Simulation summary

Crystal	Space group	Case	Functional	Remark	Result
FeCN2	P63/mmc	(11-20) surface, 4.6 Å film	r2SCAN meta-GGA	not the ground state; doubtful: the run may have ended in a false, metastable or unconverged electronic or spin state	work function φ 4.2 eV
Pd2Cu3Ag2	Cm, no. 8	-	EAM (force field)	-	Voigt–Reuss–Hill shear modulus 33.92 GPa; VRH Young's modulus 94.16 GPa; maximum phonon frequency at Γ (simulation cell) 199.7 cm^-1; ΔH_mix relative to Pd2Ag5 (C2/m) and Pd2Cu5 (C2/m) 28.44 meV atom⁻¹; isotropic Poisson ratio (VRH) 0.388; longitudinal sound velocity vl (polycrystalline) 4.260 km s⁻¹
Fr3K2AgP2	R-3m, no. 166	-	DFT (PBEsol)	-	single-crystal elastic constant C33 42.68 GPa; single-crystal elastic constant C44 6.32 GPa; maximum phonon frequency at Γ (simulation cell) 261.1 cm^-1; isotropic Poisson ratio (VRH) 0.304; longitudinal sound velocity vl (polycrystalline) 2.385 km s⁻¹; polycrystalline transverse sound velocity 1.266 km s⁻¹
Hg4ZnSe2Te3	R3m	(11-20) surface, 4.4 Å film	HSE06 hybrid DFT	doubtful: it includes the strain energy of another functional's geometry	surface energy 0.1 J m⁻²
Ta4C2SbAs	P-6m2, no. 187	Si_As center, 1 in every 4 substituted	PET-OMAD-S (machine-learned potential)	-	ΔE_sub 0.4 eV
InAuNiSn	P3m1, no. 156	neutral V_Sn center (site 3 of 3), 36-atom cell, μi = μi(pure element)	HSE06 hybrid DFT	doubtful: it includes the strain energy of another functional's geometry	formation enthalpy 2.1 eV
hcp cobalt metal	-	Ge_Co center, with 4.17% germanium	DFT (PBEsol)	-	unit-cell parameter a 2.461 Å; unit-cell edge length c 3.985 Å; average distance from the impurity site to the 12 nearest atoms 2.485 Å; relative variation of the volume per atom 0.834 %
K2Li4SbAs	Pmm2, no. 25	-	MACE-MPA-0 (machine-learned potential)	-	polycrystalline transverse sound velocity 2.273 km s⁻¹; θD from the mean sound velocity 254.6 K
TiCuGeSi	P4/nmm, no. 129	(100) slab, film thickness 10.8 Å	DFT-LDA	-	density of states within about 0.2 eV of the Fermi energy 0.667 states/eV per atom
In2Al2PSb3	P1, no. 1	Ge_Sb center (site 2 of 3), 1 in every 12 substituted	HSE06 hybrid DFT	-	calculated largest gap near EF 0.672 eV; calculated energy separation between the highest filled and lowest empty states 0.000 eV
Bi2Se2Te	Immm	(100) surface, 10.6 Å film	rev-vdW-DF2	-	VBM depth below vacuum 5.2 eV
M-type lutetium orthotantalate	C2/c, no. 15	In_Lu center, 1 in every 4 substituted	AM05	-	calculated largest gap near EF 3.372 eV; calculated energy separation between the highest filled and lowest empty states 3.372 eV